Simulation summary

When lanthanum lutetium manganese oxide (La2LuMnO6) (space group #14) is calculated with GGA-PBE, the mass density is 7.33 g/cm³, the decomposition energy ΔE_d (compound minus competing phases) is 65 meV/atom and the cohesive energy per atom is 6.51 eV/atom. When cesium silver tungsten bromide (Cs2AgWBr6) (space group #225) is calculated with HSE, the theoretical bandgap is 2.0 eV. When rubidium chromium hydride (RbCrH4) (space group #123) is calculated with r²SCAN, the highest magnetic moment on any atom is 2.19 Bohr magnetons, the volume magnetization μ_0M is 0.00 T and the E(lowest non-FM order) − E(FM) is -111 meV per magnetic atom. We ran GGA-PBE on mercury(II) fluoride (space group #129) and found that its formation energy is -1.4 eV/atom. In the lab, HgF2 (cubic, Fm-3m) shows a formation enthalpy of -421 kJ/mol. We ran r²SCAN on TaMnB (space group Cmcm) and found that its formation energy is -0.5 eV/atom. When Ag2MnO2 (space group R-3m) is calculated with r²SCAN+rVV10, the highest magnetic moment on any atom is 2.97 Bohr magnetons, the volume magnetization μ_0M is 0.00 T, the magnitude of the spin polarization at the Fermi level is 0.0 % and the E(lowest non-FM order) − E(FM) is -53 meV per magnetic atom. When RbAg3Cd(CN)6 (space group P312) is calculated with r²SCAN+U, at the ground state's structure, the estimated E_CBM − E_5d for Eu²⁺ is -0.11 eV. When radium barium titanium selenide (RaBaTi2Se6) (space group #31) is calculated with HSEsol, the theoretical lowest direct bandgap is 0.23 eV, the mass density is 6.05 g/cm³ and the decomposition energy ΔE_d (compound minus competing phases) is -7 meV/atom.